DFT results

C₁₀H₂₆O₆P₂Sn (P-1) was studied in r2SCAN+rVV10, where its CBM effective mass equals 2.70 mₑ. YOHSe (P2₁/m) was studied in DFT (r2SCAN), where its CBM effective mass equals 1.10 mₑ. Dy₂Te₄SO₁₄ (P-1) was studied in DFT (r2SCAN), where its CBM effective mass equals 2.40 mₑ. ZrCu₂Cs₂S₄ (C222) was studied in r2SCAN+rVV10, where its CBM effective mass equals 0.62 mₑ. Within DFT (r2SCAN), Cu3B7O13I (F-43c) is found to have a CBM effective mass of 42.00 mₑ. C36H34O2 (P-1) was studied in r2SCAN+rVV10, where its CBM effective mass equals 3.30 mₑ. Pa₂BrCl₈ (C2/m) was studied in r2SCAN+rVV10, where its CBM effective mass equals 4.30 mₑ. ZnAs2 (P43212) was studied in DFT (r2SCAN), where its CBM effective mass equals 0.66 mₑ. Experiment gives ZnAs2 (monoclinic, P21/c) an electron mass of 0.35 m_e. Within DFT (r2SCAN), RuTe₂O₆ (P2₁/c) is found to have a CBM effective mass of 15.00 mₑ. Within r2SCAN+rVV10, Fr₂SiS₃ (C2/m) is found to have a CBM effective mass of 1.40 mₑ. Within r2SCAN+U+rVV10, VGaTl₂Cl₆ (P-1) is found to have a CBM effective mass of 5.30 mₑ. Within DFT (r2SCAN), UTlRbO₄ (I4mm) is found to have a CBM effective mass of 49.00 mₑ. SrBF₁₀P (P-62m) was studied in DFT (r2SCAN), where its CBM effective mass equals 0.66 mₑ. Al₂BaO₄ (Ama2) was studied in DFT (r2SCAN), where its CBM effective mass equals 0.48 mₑ. ReScSr₂O₆ (P2₁/c) was studied in DFT (r2SCAN), where its CBM effective mass equals 3.10 mₑ. Within DFT (r2SCAN), ZnGeF₆ (P-31c) is found to have a CBM effective mass of 0.52 mₑ. YAtBr₂ (C2/m) was studied in r2SCAN+rVV10, where its CBM effective mass equals 0.89 mₑ. HgAgLi₂F₆ (P1) was studied in DFT (r2SCAN), where its CBM effective mass equals 13.00 mₑ. SbCl₄F (I-4) was studied in r2SCAN+rVV10, where its CBM effective mass equals 0.68 mₑ. La₅LiSi₄ON₁₀ (P1) was studied in DFT (r2SCAN), where its CBM effective mass equals 1.50 mₑ. Within r2SCAN+rVV10, InLiCs₂P₂ (Ibam) is found to have a CBM effective mass of 0.64 mₑ. Al₅CuSe₈ (C2) was studied in DFT (r2SCAN), where its CBM effective mass equals 0.28 mₑ. Sr6Al7O16F (I-42d) was studied in DFT (r2SCAN), where its CBM effective mass equals 0.55 mₑ. Within r2SCAN+rVV10, B2 BaTe is found to have a CBM effective mass of 0.35 mₑ.